Computed values

r²SCAN+rVV10 shifted to the HSE06 gap run on Cs2AgGaCl6 (Fm-3m) finished: coefficient of direct absorption for 589 nm light = 0.00 per μm, ideal solar cell efficiency for a 0.5 μm thick absorber with direct absorption only = 5.7 %
r²SCAN+rVV10 shifted to the HSE06 gap run on Fr1 Pa1 Te3 (Pm-3m) finished: coefficient of direct absorption for 589 nm light = 19 per μm, ideal solar cell efficiency for a 0.5 μm thick absorber with direct absorption only = 27.1 %
r²SCAN+U shifted to the HSE06 gap run on Lu2 Mn2 O7 (Fd-3m) finished: coefficient of direct absorption for 589 nm light = 0.00 per μm, ideal solar cell efficiency for a 0.5 μm thick absorber with direct absorption only = 6.3 %
r²SCAN shifted to the HSE06 gap run on half-Heusler HfCoAs finished: coefficient of direct absorption for 589 nm light = 0.00 per μm, ideal solar cell efficiency for a 0.5 μm thick absorber with direct absorption only = 11.1 %
r²SCAN+rVV10 shifted to the HSE06 gap run on PmPdSb (F-43m) finished: coefficient of direct absorption for 589 nm light = 45 per μm, ideal solar cell efficiency for a 0.5 μm thick absorber with direct absorption only = 5.9 %
r²SCAN shifted to the HSE06 gap run on double perovskite Ba2InSbO6 finished: coefficient of direct absorption for 589 nm light = 0.00 per μm, ideal solar cell efficiency for a 0.5 μm thick absorber with direct absorption only = 2.5 %
r²SCAN shifted to the HSE06 gap run on Fe1 Li1 Nb1 Sn1 (F-43m) finished: coefficient of direct absorption for 589 nm light = 93 per μm, ideal solar cell efficiency for a 0.5 μm thick absorber with direct absorption only = 16.2 %
r²SCAN shifted to the HSE06 gap run on Ga1 Mn1 Rh1 Ta1 (F-43m) finished: coefficient of direct absorption for 589 nm light = 14 per μm, ideal solar cell efficiency for a 0.5 μm thick absorber with direct absorption only = 18.3 %